| formula | symmetry | method | volume [Å³/atom] |
|---|---|---|---|
| MnSr2As2 | Cmc2_1 | r²SCAN+rVV10 | 27.5 |